When AuSiSr (space group P-6m2) is calculated with HSE06, the formation energy from the elements is -0.6 eV/atom.
We ran BLYP on AuCdGaTe3 (space group P1) and found that its volume per atom is 36 A^3/atom.
As measured, O4SiZn2 (willemite, R-3) has a band gap of 5.4 eV. When O4SiZn2-V (space group Imma) is calculated with HSE06, the calculated E_gap is 4.2 eV.
When SiZr (space group Fm-3m) is calculated with WC (remark: doubtful: it includes the strain energy of another functional's geometry), the energy relative to the Cmcm phase is 266.0 meV per atom.
When C3GeMoTi (space group P3m1) (+1.6% (0001) biaxial strain, out-of-plane dimension fixed) is calculated with HISS, the E_strained − E_unstrained is 10.39 meV per atom and the direction-averaged in-plane stress σip (positive for tension) is 8.202 GPa.
We ran HSE06 on ordered Cs0.5Rb0.5VN2 (space group F-43m) (under uniaxial strain of -1% in the [110] direction) and found that its volume per atom is 17 A^3/atom.
We ran HLE16 on AgCdCuSe4Si (space group I-4) and found that its average ε∞ is 5.787 and its mean long-wavelength refractive index is 2.406.
We ran PBEsol on Al4Ca3Sn2 (space group P-62m) and found that its electrical resistivity at 300 K is 26 uOhm cm.
When Au2InZr3 (space group P4/mmm) is calculated with PET-OMat-S (machine-learned potential), the VRH shear modulus G is 39.43 GPa, the E_VRH is 105.9 GPa, the single-crystal elastic constant C11 is 135.4 GPa, the single-crystal elastic constant C12 is 97.41 GPa, the single-crystal elastic constant C13 is 93.78 GPa and the single-crystal elastic constant C33 is 171.8 GPa.
We ran rMGGAC on BrF2Li (space group P63/mmc) and found that its average electron effective mass is 0.91 m_e.
We ran LDA on Se2Ta (space group R-3m) (remark: without LO-TO splitting) and found that its highest-frequency Γ mode without LO–TO splitting is 273 cm-1.
When CaGeSi3 (space group Fmm2) is calculated with vdW-DF-cx (remark: doubtful: it includes the strain energy of another functional's geometry), the formation energy from the elements is -0.1 eV/atom.
When ordered Sn0.0625Ge0.75Si0.1875 (space group P3m1) is calculated with SCAN, the formation energy from the elements is 0.0 eV/atom.
When Ga2N2V5Zr (space group Amm2) is calculated with r²SCAN+SOC, the volume per atom is 13 A^3/atom.
When spinel Ga2O4Zn is calculated with PBEsol, the calculated direct band gap is 2.664 eV.
When ordered Ti0.5Zr0.5VSi (space group I4mm) is calculated with HSE06, the lowest q = 0 optical phonon frequency ν_opt (minus sign if imaginary) is 166.9 cm-1.
We ran r2SCAN on HfSSe (space group P3m1) (with the lattice vectors of MoSSe) and found that its density of states N(E) averaged over approximately EF ± 0.4 eV is 0.374 states/eV per atom.
We ran PBEsol on ordered Ti0.5Zr0.5SnP (space group P4mm) (remark: without LO-TO splitting) and found that its highest-frequency Γ mode without LO–TO splitting is 300 cm-1.
We ran revTPSS on PbSSeSn2Te (space group I4mm) and found that its formation energy from the elements is -0.4 eV/atom.
We ran rVV10 on MgIn2SnO6 (space group P-3m1) and found that its formation energy from the elements is -1.8 eV/atom.
We ran r2SCAN on Mg4P2RbSb (space group P4/mmm) and found that its average electron effective mass is 0.38 m_e.
When Hf3Sn (space group Pm-3n) is calculated with rev-vdW-DF2, the Poisson's ratio νH in the Hill approximation is 0.351, the polycrystalline longitudinal sound velocity is 3.634 km/s, the polycrystalline shear wave velocity is 1.740 km/s and the Debye temperature ΘD from the average sound velocity is 209.9 K.
In experiments on unstrained BaSi2 (orthorhombic), the band gap is 1.3 eV (polycrystal, resistivity vs temperature). When BaSi2 (space group P4332) (+1.5% uniaxial strain along [001]) is calculated with HSE06, the calculated E_gap is 0.3 eV.
When pyroxene-type BiGaO3 (under uniaxial strain of +1.2% in the [001] direction) is calculated with r2SCAN, the calculated direct band gap is 2.451 eV.
When O6SeSrZr (space group P312) (with the lattice vectors of SrZrTeO6) is calculated with r2SCAN, the nearest-neighbor distance averaged over all atoms is 1.953 Å and the average distance from the Se site to its 6 nearest neighbors is 1.832 Å.
When Cd2LaS3 (space group P-3m1) is calculated with r2SCAN, the calculated density is 5.671 g/cm^3, the nearest-neighbor distance averaged over all atoms is 2.791 Å, the a-axis lattice constant is 3.946 Å, the lattice constant c is 9.988 Å and the average distance from the Cd site to its 6 nearest neighbors is 2.767 Å.
When C2WZr2 (space group R3m) is calculated with PET-OMat-S (machine-learned potential), the volume per atom is 14 A^3/atom.
When Al3As5B2 (space group R3m) is calculated with LAK, the calculated E_gap is 1.0 eV.
When ordered In0.5Ga0.5S0.5Se0.5 (space group C2/m) is calculated with r²SCAN+rVV10, the hole eff. mass (directional harmonic avg.) is 0.430 m_e.
We ran optB86b-vdW on ordered GaP0.5Sb0.5 (space group C2/m) and found that its volume per atom is 20 A^3/atom.
When AsClSe (space group P63mc) is calculated with GAM, the hole eff. mass (directional harmonic avg.) is 0.862 m_e.
We ran HSE06 on Au4Zn3 (space group I4/mmm) and found that its density of states N(E) averaged over approximately EF ± 0.2 eV is 0.243 states/eV per atom.